Calculated properties

formula & symmetry & method & remark & result & expt. \\
\hline
Na8HfO6 & R-3 & DFT (r2SCAN) & - & modulus of rigidity 37 GPa; elastic modulus (E) 96 GPa & - \\
CsN$_{3}$Zr$_{2}$ & I4/mmm & DFT (r2SCAN) & - & computed direct gap E$_{g}$^dir 1.29 eV & - \\
GeO$_{6}$Sn$_{2}$ & P2$_{1}$/c & DD-r²SCANH with spin-orbit coupling & - & computed band gap E$_{g}$ 4.20 eV & - \\
Al$_{10}$Gd$_{12}$Mg$_{3}$O$_{48}$Si$_{6}$ & R$\bar{3}$ & DFT (r2SCAN) & - & density ρ 5.87 g/cm^3; formation energy ΔE$_{cp}$ relative to the most competing phases 11 meV atom⁻¹; cohesive energy 6.65 eV/atom & - \\
NaCu3Re4O12 & Im-3 & DFT (r2SCAN) & the magnetic order is undecided & magnetic moment 0.10 μ_B/atom & - \\
Ba$_{2}$S$_{2}$SiTe$_{2}$ & P2$_{1}$/m & r²SCAN+rVV10 & - & volume per atom 31.4 A^3/atom & - \\
LaNi$_{2}$ & P6$_{3}$/mmc & DFT (r2SCAN) & - & E$_{f}$ -0.23 eV/atom & LaNi2 (phase not stated): formation enthalpy -59.9 kJ/mol \\
CoNiTe$_{2}$ & P$\bar{3}$m1 & DFT (r2SCAN) & - & E$_{f}$ -0.07 eV/atom & - \\